Relaxed structures from a DFT study of interstitial C at the C core of the Frank partial of vacancy type in SiC (P63mc)

They can include metastable forms and reference structures, such as a clean host or a free molecule. Learned potentials proposed many of the starting structures, and made any amorphous part.

The defect in the dipole's cell (C361Si360, charge +1, net moment 1 μB), relaxed in r2SCAN:
721
Lattice="15.9459 -19.0004 0.0069 16.0182 19.0004 0.1043 0 0 12.3107" pbc="T T T"
Si 21.261 -10.885 0.047
C 15.935 -9.074 0.032
Si 19.472 -8.435 0.049
C 14.198 -6.488 0.047
C 10.73 -3.721 0.049
C 21.251 -8.998 0.053
C 19.481 -6.548 0.069
Si 15.985 -5.932 0.064
Si 21.236 -5.867 0.073
C 16.037 -4.061 0.096
C 21.255 -4.001 0.091
Si 12.58 -3.35 0.082
Si 17.803 -3.439 0.103
C 17.888 -1.566 0.141
C 12.793 -1.532 0.129
Si 11.129 -0.876 0.114
Si 16.153 -0.938 0.145
Si 21.365 -0.914 0.146
C 9.018 2.878 0.118
C 14.299 3.409 0.148
C 19.495 3.422 0.15
Si 10.765 3.766 0.137
Si 21.251 3.992 0.143
Si 16.04 4.057 0.143
C 10.696 5.612 0.108
Si 7.114 5.748 0.068
C 16.013 5.93 0.117
C 21.277 5.853 0.106
Si 12.466 6.381 0.111
Si 17.773 6.571 0.112
C 7.125 7.652 0.066
C 12.469 8.255 0.093
C 17.767 8.463 0.091
Si 10.66 8.683 0.084
Si 15.991 9.079 0.09
C 10.661 10.562 0.065
C 11.189 0.918 0.19
C 16.139 0.928 0.179
Si 9.419 1.095 0.235
Si 14.408 1.55 0.183
Si 19.546 1.551 0.214
C 21.281 0.916 0.298
Si 6.28 0.281 1.287
C 25.257 0.462 1.346
Si 4.432 -2.32 1.438
C 4.451 -0.361 1.377
Si 0.771 0.324 1.438
C 16.774 -16.754 1.481
C 18.613 -14.201 1.53
C 13.229 -14.036 1.506
Si 15.027 -13.487 1.52
C 15.039 -11.569 1.547
C 9.729 -11.095 1.522
Si 13.284 -10.822 1.539
C 7.943 -8.382 1.508
Si 11.514 -8.148 1.541
C 6.163 -5.667 1.489
Si 7.968 -5.218 1.482
C 8.006 -3.277 1.45
C 2.61 -2.906 1.457
Si 24.231 -1.104 1.538
C 30.881 -0.307 1.546
Si 27.181 0.532 1.482
C 6.333 2.295 1.503
Si 2.652 2.878 1.484
Si 20.399 -13.517 1.556
C 20.399 -11.59 1.578
Si 18.604 -10.996 1.566
C 18.597 -9.097 1.582
C 13.265 -8.929 1.556
C 23.922 -8.749 1.602
Si 16.829 -8.458 1.577
Si 22.116 -8.306 1.597
C 16.845 -6.568 1.601
C 22.117 -6.439 1.609
C 11.521 -6.264 1.558
Si 18.612 -5.938 1.611
Si 13.343 -5.835 1.589
Si 23.864 -5.712 1.6
C 18.651 -4.065 1.637
C 13.405 -3.984 1.631
C 23.844 -3.892 1.597
Si 15.194 -3.42 1.641
Si 20.401 -3.405 1.638
Si 9.857 -3.055 1.587
Si 25.497 -2.978 1.592
C 29.103 -2.935 1.57
C 10.15 -1.236 1.637
C 9.137 -0.193 1.617
C 27.362 2.523 1.567
Si 29.182 3.028 1.582
Si 8.044 3.306 1.638
Si 23.877 3.803 1.577
C 8.028 5.213 1.617
C 23.932 5.65 1.591
Si 25.753 6.006 1.605
Si 9.779 6.102 1.64
Si 20.416 6.509 1.643
C 9.795 7.982 1.625
Si 7.98 8.375 1.606
C 15.123 8.422 1.632
C 20.416 8.392 1.623
Si 23.993 8.726 1.613
Si 13.33 8.944 1.628
Si 18.653 9.075 1.625
C 13.317 10.841 1.608
C 18.636 10.973 1.608
Si 11.508 11.298 1.602
Si 22.201 11.416 1.608
Si 16.852 11.631 1.606
C 11.492 13.212 1.59
C 16.832 13.553 1.588
Si 13.211 14.087 1.583
Si 18.626 14.167 1.585
Si 14.961 16.753 1.561
C 15.298 -1.556 1.687
C 20.499 -1.545 1.679
Si 13.577 -0.919 1.701
Si 18.742 -0.938 1.686
C 13.581 0.923 1.74
C 18.704 0.927 1.743
Si 16.97 1.562 1.719
C 11.682 3.322 1.695
C 16.9 3.438 1.685
C 22.093 3.361 1.687
Si 13.42 3.992 1.684
Si 18.646 4.056 1.684
C 13.374 5.841 1.656
C 18.642 5.932 1.655
Si 15.13 6.537 1.653
Si 11.846 1.51 1.768
Si 22.171 1.516 1.876
C 8.146 0.048 2.512
Si 24.478 1.277 2.832
C 6.946 -0.603 2.883
C 14.034 -16.691 3.012
Si 15.864 -16.097 3.025
Si 12.379 -13.296 3.049
Si 8.845 -7.849 3.047
C 8.83 -5.945 3.033
Si 5.282 -4.976 3.023
C 5.288 -3.048 2.995
Si 7.101 -2.584 2.968
C 1.691 -0.329 2.973
C 28.054 -0.27 3.044
Si 3.521 0.304 2.954
C 3.571 2.234 3.019
Si 5.383 2.915 3.049
C 15.909 -14.172 3.055
Si 17.706 -13.555 3.071
C 17.714 -11.637 3.098
C 12.382 -11.381 3.074
Si 15.94 -10.969 3.091
Si 21.261 -10.885 3.125
Si 10.636 -10.567 3.064
C 15.934 -9.074 3.109
C 21.251 -8.998 3.131
C 10.598 -8.674 3.074
Si 14.178 -8.367 3.102
Si 19.472 -8.436 3.127
Si 24.796 -8.041 3.141
C 14.198 -6.488 3.126
C 19.482 -6.548 3.147
C 24.798 -6.172 3.138
Si 15.985 -5.932 3.142
Si 10.662 -5.578 3.1
Si 26.518 -5.27 3.135
C 10.711 -3.709 3.146
Si 22.993 -3.317 3.135
C 26.491 -3.341 3.128
Si 28.152 -2.335 3.104
C 23.16 -1.421 3.108
Si 29.949 0.356 3.081
C 24.697 3.095 3.095
Si 26.541 3.327 3.115
C 5.377 4.871 3.09
C 26.599 5.25 3.14
Si 7.112 5.748 3.145
Si 23.075 6.332 3.141
C 7.125 7.652 3.142
C 23.076 8.207 3.149
C 10.661 10.562 3.143
C 21.299 10.848 3.148
C 15.97 10.979 3.149
Si 14.17 11.551 3.144
Si 19.526 11.576 3.147
C 14.14 13.492 3.126
C 19.506 13.489 3.129
Si 15.918 14.184 3.124
C 15.889 16.114 3.104
Si 17.706 16.744 3.099
Si 21.236 -5.867 3.15
C 16.036 -4.061 3.175
C 21.256 -4.001 3.169
Si 17.802 -3.439 3.182
Si 12.555 -3.339 3.173
C 17.884 -1.565 3.22
C 12.694 -1.509 3.24
Si 16.148 -0.935 3.227
Si 21.365 -0.913 3.224
C 8.994 2.932 3.22
C 14.299 3.409 3.227
C 19.496 3.423 3.227
Si 10.746 3.775 3.224
Si 21.252 3.992 3.221
Si 16.039 4.058 3.221
C 10.693 5.62 3.189
C 16.012 5.93 3.196
C 21.277 5.853 3.183
Si 12.463 6.383 3.19
Si 17.773 6.571 3.19
C 12.469 8.256 3.171
C 17.767 8.463 3.169
Si 10.659 8.683 3.162
Si 21.32 8.956 3.159
Si 15.991 9.077 3.168
Si 10.988 -0.873 3.289
C 10.98 0.914 3.32
C 16.135 0.93 3.258
Si 14.402 1.55 3.266
Si 19.547 1.552 3.291
C 21.282 0.916 3.376
Si 9.175 1.144 3.605
Si 6.18 0.226 4.429
C 25.259 0.462 4.423
C 7.977 -3.33 4.517
C 2.597 -2.914 4.54
Si 4.411 -2.328 4.53
C 4.392 -0.373 4.496
Si 0.765 0.323 4.523
C 16.771 -16.754 4.56
C 18.611 -14.201 4.608
C 13.23 -14.036 4.584
Si 15.027 -13.487 4.598
Si 20.398 -13.515 4.636
C 15.039 -11.569 4.624
C 9.729 -11.095 4.599
Si 18.604 -10.996 4.644
Si 13.284 -10.822 4.617
C 13.264 -8.929 4.633
C 7.942 -8.384 4.585
Si 11.513 -8.148 4.619
C 11.52 -6.264 4.636
C 6.153 -5.681 4.566
Si 7.959 -5.239 4.559
C 29.102 -2.935 4.648
Si 24.232 -1.104 4.615
C 30.878 -0.308 4.626
Si 27.182 0.532 4.56
C 6.318 2.279 4.581
C 27.362 2.522 4.645
Si 2.648 2.879 4.566
Si 14.959 16.752 4.641
C 20.399 -11.588 4.657
C 18.597 -9.097 4.66
C 23.922 -8.749 4.679
Si 16.829 -8.458 4.655
Si 22.116 -8.306 4.674
C 16.846 -6.569 4.678
C 22.117 -6.439 4.686
Si 18.612 -5.938 4.688
Si 13.342 -5.833 4.666
Si 23.864 -5.712 4.678
C 18.651 -4.065 4.714
C 13.401 -3.982 4.706
C 23.845 -3.892 4.674
Si 15.189 -3.42 4.718
Si 20.402 -3.405 4.715
Si 9.803 -3.021 4.684
Si 25.498 -2.978 4.67
Si 29.182 3.028 4.66
Si 8.016 3.337 4.734
Si 23.878 3.803 4.655
C 8.017 5.233 4.706
C 23.932 5.65 4.668
C 13.372 5.841 4.733
C 18.643 5.932 4.733
Si 25.753 6.006 4.682
Si 9.776 6.105 4.723
Si 15.128 6.537 4.731
Si 20.417 6.51 4.72
C 9.795 7.984 4.705
Si 7.979 8.376 4.685
C 15.122 8.422 4.711
C 20.417 8.392 4.702
Si 23.993 8.724 4.69
Si 13.329 8.943 4.707
Si 18.653 9.074 4.705
C 13.316 10.84 4.686
C 18.635 10.971 4.69
Si 11.508 11.298 4.68
Si 22.196 11.409 4.688
Si 16.851 11.629 4.685
C 11.492 13.212 4.668
C 16.828 13.549 4.668
Si 13.211 14.086 4.662
Si 18.62 14.161 4.665
C 15.282 -1.554 4.759
C 20.499 -1.544 4.756
C 9.927 -1.181 4.843
Si 13.557 -0.918 4.781
Si 18.742 -0.937 4.762
C 13.557 0.925 4.801
C 18.705 0.928 4.819
Si 11.817 1.505 4.848
Si 16.97 1.563 4.794
C 11.68 3.319 4.766
C 16.901 3.439 4.762
C 22.094 3.362 4.764
Si 13.416 3.991 4.76
Si 18.647 4.057 4.761
Si 22.173 1.516 4.952
C 8.742 -0.079 5.169
C 7.263 -0.55 5.729
Si 24.479 1.277 5.908
Si 7.161 -2.515 6.012
Si 3.507 0.301 6.047
C 14.033 -16.691 6.091
Si 15.863 -16.097 6.104
C 15.908 -14.172 6.133
Si 17.706 -13.555 6.15
Si 12.379 -13.296 6.127
Si 10.636 -10.568 6.141
Si 8.845 -7.851 6.126
C 8.83 -5.95 6.109
Si 5.302 -4.955 6.099
C 5.329 -3.007 6.068
C 1.682 -0.328 6.062
C 28.053 -0.27 6.123
C 3.567 2.236 6.101
Si 5.382 2.915 6.129
C 17.714 -11.637 6.176
C 12.381 -11.382 6.151
Si 15.939 -10.969 6.168
Si 21.259 -10.882 6.204
C 15.934 -9.074 6.187
C 21.25 -8.997 6.209
C 10.598 -8.675 6.152
Si 14.178 -8.367 6.179
Si 19.472 -8.435 6.204
Si 24.796 -8.041 6.219
C 14.198 -6.488 6.201
C 19.482 -6.548 6.224
C 24.798 -6.172 6.216
Si 15.985 -5.931 6.219
Si 21.237 -5.867 6.228
Si 10.659 -5.574 6.174
Si 26.518 -5.27 6.213
C 16.036 -4.06 6.25
C 21.257 -4.001 6.246
C 10.704 -3.706 6.216
Si 12.55 -3.338 6.247
Si 22.994 -3.317 6.212
C 26.491 -3.341 6.207
Si 28.152 -2.335 6.182
C 23.161 -1.421 6.185
Si 29.948 0.356 6.161
C 24.697 3.095 6.173
Si 26.541 3.327 6.193
C 5.375 4.873 6.169
C 26.599 5.25 6.217
Si 7.107 5.757 6.232
Si 23.075 6.332 6.219
C 7.122 7.658 6.225
C 23.076 8.207 6.228
C 12.467 8.253 6.249
C 17.767 8.463 6.248
Si 10.659 8.684 6.241
Si 21.32 8.955 6.238
Si 15.991 9.078 6.246
C 10.661 10.562 6.221
C 21.3 10.846 6.229
C 15.97 10.98 6.228
Si 14.17 11.551 6.222
Si 19.532 11.583 6.225
C 14.14 13.492 6.204
C 19.519 13.504 6.206
Si 15.918 14.184 6.203
C 15.888 16.113 6.185
Si 17.704 16.745 6.182
Si 17.801 -3.439 6.257
C 17.881 -1.565 6.294
C 12.69 -1.51 6.318
Si 16.143 -0.935 6.298
Si 21.368 -0.913 6.3
C 16.13 0.93 6.326
Si 14.394 1.552 6.333
C 8.984 2.863 6.28
C 14.299 3.41 6.3
C 19.498 3.423 6.304
Si 10.736 3.75 6.297
Si 21.252 3.992 6.298
Si 16.039 4.058 6.296
C 10.688 5.605 6.265
C 16.012 5.93 6.273
C 21.277 5.854 6.261
Si 12.46 6.377 6.268
Si 17.773 6.571 6.268
Si 10.978 -0.872 6.357
C 11.041 0.917 6.417
Si 19.551 1.553 6.366
C 21.285 0.916 6.452
Si 9.223 1.023 6.579
Si 6.34 0.242 7.423
C 4.479 -0.355 7.533
C 25.257 0.462 7.501
C 16.771 -16.752 7.64
C 6.161 -5.673 7.643
Si 7.966 -5.226 7.631
C 7.994 -3.315 7.583
C 2.617 -2.902 7.615
Si 4.443 -2.306 7.598
Si 0.765 0.324 7.604
Si 27.181 0.533 7.638
Si 2.65 2.881 7.644
C 18.611 -14.199 7.687
C 13.229 -14.036 7.662
Si 15.026 -13.487 7.675
Si 20.397 -13.515 7.714
C 15.039 -11.569 7.702
C 20.398 -11.588 7.735
C 9.729 -11.096 7.677
Si 18.604 -10.996 7.722
Si 13.283 -10.822 7.694
C 18.597 -9.097 7.737
C 13.264 -8.929 7.71
Si 16.829 -8.458 7.732
C 7.943 -8.383 7.664
Si 11.513 -8.147 7.696
C 11.52 -6.263 7.711
Si 13.342 -5.834 7.741
Si 25.497 -2.978 7.748
C 29.102 -2.935 7.727
Si 24.232 -1.104 7.693
C 30.878 -0.306 7.707
C 6.342 2.288 7.653
C 27.361 2.523 7.723
Si 29.181 3.028 7.738
Si 23.878 3.803 7.733
C 23.932 5.65 7.746
C 11.492 13.212 7.746
C 16.835 13.555 7.744
Si 13.211 14.087 7.74
Si 18.63 14.172 7.742
Si 14.96 16.754 7.72
C 23.923 -8.748 7.758
Si 22.116 -8.306 7.752
C 16.847 -6.569 7.754
C 22.117 -6.439 7.764
Si 18.613 -5.938 7.765
Si 23.864 -5.712 7.756
C 18.653 -4.066 7.789
C 13.403 -3.983 7.779
C 23.845 -3.892 7.752
Si 15.191 -3.42 7.792
Si 20.403 -3.405 7.792
Si 9.817 -3.014 7.76
C 15.289 -1.555 7.833
C 20.502 -1.545 7.83
Si 18.747 -0.937 7.835
Si 8.033 3.313 7.794
C 11.686 3.323 7.841
C 16.903 3.44 7.836
C 22.093 3.362 7.842
Si 13.419 3.994 7.835
Si 18.648 4.057 7.838
C 8.025 5.219 7.777
C 13.374 5.842 7.81
C 18.644 5.933 7.81
Si 25.753 6.006 7.76
Si 9.776 6.1 7.797
Si 15.129 6.538 7.808
Si 20.417 6.51 7.798
C 9.795 7.981 7.781
Si 7.98 8.377 7.763
C 15.123 8.423 7.789
C 20.417 8.393 7.781
Si 23.993 8.725 7.769
Si 13.329 8.942 7.784
Si 18.654 9.077 7.783
C 13.316 10.84 7.764
C 18.638 10.976 7.767
Si 11.508 11.298 7.758
Si 22.199 11.415 7.765
Si 16.854 11.633 7.763
C 9.952 -1.179 7.928
Si 13.564 -0.916 7.851
C 13.582 0.927 7.88
C 18.709 0.927 7.89
Si 11.846 1.51 7.923
Si 16.975 1.564 7.863
Si 22.172 1.516 8.032
C 8.769 -0.074 8.209
C 7.287 -0.555 8.794
Si 24.477 1.277 8.987
C 5.343 -2.999 9.144
Si 7.178 -2.508 9.079
C 1.711 -0.323 9.13
Si 3.558 0.309 9.102
C 14.033 -16.69 9.169
Si 15.863 -16.095 9.182
C 15.908 -14.171 9.211
Si 17.706 -13.554 9.227
Si 12.379 -13.295 9.205
C 12.382 -11.381 9.229
Si 15.939 -10.969 9.246
Si 10.635 -10.568 9.219
C 10.598 -8.675 9.228
Si 8.846 -7.847 9.202
C 8.833 -5.943 9.186
Si 10.664 -5.573 9.249
Si 5.308 -4.946 9.175
C 28.052 -0.269 9.201
Si 29.947 0.357 9.239
C 3.581 2.239 9.174
Si 5.396 2.913 9.2
C 5.379 4.872 9.245
C 17.714 -11.636 9.254
Si 21.261 -10.884 9.281
C 15.935 -9.074 9.264
C 21.251 -8.998 9.286
Si 14.179 -8.368 9.255
Si 19.472 -8.435 9.282
Si 24.796 -8.041 9.297
C 14.2 -6.491 9.276
C 19.481 -6.548 9.302
C 24.798 -6.171 9.294
Si 15.987 -5.933 9.294
Si 21.236 -5.867 9.306
Si 26.518 -5.269 9.291
C 16.04 -4.063 9.323
C 21.256 -4.001 9.324
C 10.716 -3.706 9.292
Si 17.805 -3.44 9.333
Si 12.56 -3.339 9.322
Si 22.993 -3.317 9.29
C 26.491 -3.34 9.285
Si 28.152 -2.334 9.26
C 23.16 -1.421 9.263
C 24.697 3.096 9.251
Si 26.541 3.327 9.271
C 26.599 5.25 9.295
C 10.69 5.607 9.341
Si 7.113 5.749 9.304
C 16.015 5.932 9.35
C 21.277 5.853 9.339
Si 23.075 6.332 9.297
Si 12.462 6.379 9.344
Si 17.775 6.573 9.345
C 7.125 7.653 9.3
C 23.076 8.208 9.306
C 12.468 8.254 9.327
C 17.768 8.465 9.325
Si 10.659 8.683 9.317
Si 21.321 8.958 9.316
Si 15.992 9.08 9.323
C 10.661 10.562 9.299
C 21.302 10.85 9.306
C 15.972 10.982 9.305
Si 14.172 11.553 9.299
Si 19.535 11.587 9.302
C 14.143 13.494 9.281
C 19.525 13.509 9.284
Si 15.923 14.188 9.28
C 15.896 16.118 9.261
Si 17.718 16.751 9.256
C 17.895 -1.567 9.366
C 12.711 -1.512 9.392
Si 11.003 -0.867 9.424
Si 16.162 -0.936 9.367
Si 21.365 -0.914 9.378
C 16.153 0.929 9.398
Si 14.428 1.555 9.398
Si 19.546 1.551 9.444
C 8.996 2.865 9.352
C 14.307 3.413 9.374
C 19.495 3.422 9.382
Si 10.745 3.753 9.37
Si 21.251 3.992 9.376
Si 16.044 4.06 9.372
C 11.069 0.923 9.485
C 21.281 0.916 9.53
Si 9.25 1.03 9.607
Si 6.36 0.245 10.5
C 4.496 -0.352 10.61
C 25.256 0.462 10.579
C 16.775 -16.752 10.715
C 13.229 -14.035 10.739
C 7.944 -8.38 10.741
C 6.165 -5.667 10.721
Si 7.97 -5.219 10.709
C 8.004 -3.305 10.664
C 2.624 -2.899 10.692
Si 4.453 -2.303 10.672
Si 0.775 0.325 10.672
Si 27.18 0.533 10.716
C 6.352 2.291 10.732
Si 2.654 2.881 10.717
C 18.613 -14.199 10.763
Si 15.026 -13.486 10.753
Si 20.399 -13.515 10.789
C 15.039 -11.569 10.78
C 20.398 -11.589 10.812
C 9.729 -11.094 10.755
Si 18.604 -10.996 10.799
Si 13.284 -10.822 10.772
C 18.597 -9.097 10.815
C 13.266 -8.93 10.788
C 23.923 -8.749 10.835
Si 16.829 -8.458 10.81
Si 22.116 -8.306 10.83
Si 11.515 -8.15 10.772
C 16.845 -6.568 10.833
C 22.117 -6.439 10.842
C 11.524 -6.268 10.785
Si 18.612 -5.938 10.843
Si 13.346 -5.839 10.816
Si 23.864 -5.712 10.833
C 23.844 -3.892 10.83
Si 9.831 -3.013 10.832
Si 25.496 -2.978 10.826
C 29.104 -2.934 10.803
Si 24.23 -1.103 10.771
C 30.883 -0.305 10.78
C 27.361 2.523 10.8
Si 29.181 3.028 10.815
Si 23.877 3.803 10.811
C 23.932 5.65 10.824
Si 25.753 6.006 10.838
Si 7.98 8.375 10.84
Si 23.994 8.727 10.846
C 13.317 10.841 10.841
C 18.639 10.978 10.844
Si 11.508 11.298 10.835
Si 22.201 11.419 10.842
Si 16.855 11.634 10.84
C 11.493 13.212 10.823
C 16.837 13.557 10.822
Si 13.212 14.088 10.816
Si 18.634 14.175 10.819
Si 14.963 16.755 10.795
C 18.651 -4.065 10.869
C 13.413 -3.991 10.851
Si 15.201 -3.423 10.866
Si 20.402 -3.405 10.871
C 15.323 -1.56 10.9
C 20.5 -1.545 10.911
Si 13.613 -0.917 10.905
Si 18.744 -0.938 10.916
C 13.63 0.926 10.938
Si 16.971 1.562 10.948
Si 8.041 3.315 10.86
C 11.7 3.333 10.913
C 16.9 3.438 10.917
C 22.093 3.361 10.92
Si 13.43 4 10.91
Si 18.647 4.056 10.917
C 8.029 5.217 10.854
C 13.379 5.847 10.887
C 18.643 5.932 10.888
Si 9.779 6.101 10.873
Si 15.133 6.54 10.885
Si 20.417 6.51 10.876
C 9.796 7.981 10.858
C 15.124 8.424 10.865
C 20.417 8.394 10.858
Si 13.33 8.943 10.861
Si 18.655 9.078 10.86
C 9.984 -1.177 10.993
C 18.705 0.927 10.974
Si 11.914 1.527 10.959
Si 22.17 1.516 11.109
C 8.808 -0.069 11.251
C 7.307 -0.539 11.901
Si 24.477 1.277 12.065
C 14.034 -16.691 12.245
C 5.347 -2.994 12.224
Si 7.185 -2.499 12.162
C 1.704 -0.324 12.202
Si 3.544 0.308 12.169
C 3.579 2.238 12.249
Si 15.864 -16.096 12.257
C 15.909 -14.172 12.288
Si 17.707 -13.555 12.304
Si 12.379 -13.295 12.282
C 17.714 -11.637 12.331
C 12.381 -11.381 12.307
Si 15.94 -10.969 12.324
Si 10.635 -10.566 12.297
C 10.599 -8.672 12.307
Si 14.178 -8.367 12.334
Si 8.846 -7.845 12.281
C 8.833 -5.938 12.266
Si 10.67 -5.582 12.322
Si 5.31 -4.945 12.253
Si 28.152 -2.334 12.337
C 23.159 -1.421 12.342
C 28.054 -0.269 12.277
Si 29.95 0.357 12.314
Si 5.392 2.918 12.272
C 24.696 3.095 12.328
Si 26.541 3.327 12.348
C 5.379 4.872 12.321
C 15.894 16.117 12.337
Si 17.714 16.749 12.329
Si 24.796 -8.041 12.374
C 24.798 -6.171 12.371
Si 26.518 -5.269 12.368
Si 22.993 -3.317 12.368
C 26.491 -3.34 12.362
C 26.599 5.25 12.373
Si 23.075 6.332 12.374
C 23.076 8.208 12.383
Si 21.32 8.958 12.392
C 21.302 10.851 12.383
C 15.971 10.981 12.381
Si 14.171 11.553 12.376
Si 19.535 11.587 12.38
C 14.142 13.493 12.358
C 19.526 13.51 12.363
Si 15.921 14.187 12.356
